Computed values

crystal  case  functional  remark  result
initially bare amorphous InGaZnO4, then modified (added HCl: 6.0 per nm²)  recoil ejection of Cl from the surface, kick along the outward normal to the Cl atom, which has 1 Cl-Zn bond to the surface and lies 0.59 Å below the highest atom, 1.16 nm² cell at 0 K, one trajectory after a recoil of 5.093 eV  r2SCAN molecular dynamics  a learned potential made the glass  force pulling the Cl atom back toward the surface at 10.3 fs 1.53 eV/Å; force pulling the Cl atom back toward the surface at 20.8 fs 1.88 eV/Å; force pulling the Cl atom back toward the surface at 32.8 fs 1.70 eV/Å; force pulling the Cl atom back toward the surface at 46.3 fs 1.36 eV/Å; force pulling the Cl atom back toward the surface at 62.8 fs 0.97 eV/Å; force pulling the Cl atom back toward the surface at 80.8 fs 0.56 eV/Å
(-111)-oriented monoclinic HfO2 after surface hydroxylation (2.3 × 10¹⁴ terminal and 2.3 × 10¹⁴ bridging OH groups/cm²)  Cl atom (bonded to Hf of the surface) of intact adsorbed SOCl2, surface coverage 0.76 nm⁻²  r2SCAN+rVV10  partly dissociated, with a bond stretched by over 18%; at best metastable, as a reacted form is lower  Cl(adsorbate)-Hf(surface) bond distance 2.53 Å; z coordinate relative to the highest non-hydrogen atom of the slab without adsorbate 0.9 Å
Au on Zr's site in amorphous Ru50Zr50  mean over sites  PBEsol on r2SCAN geometries  not checked against measurements; a learned potential made the glass; only 1 site gave a value; sites were chosen for an easy hop of the host's atom  solute–vacancy binding energy for an adjacent Zr vacancy (positive = attraction) 0.16 eV
homogeneous gas-phase silylation step SiF4 + SiH2Cl2 → SiHCl2SiF3 + HF  -  PBE0-D3(BJ)//ωB97X-D3(BJ)  not checked against measurements  reaction enthalpy ΔHr (298 K) 150.2 kJ mol⁻¹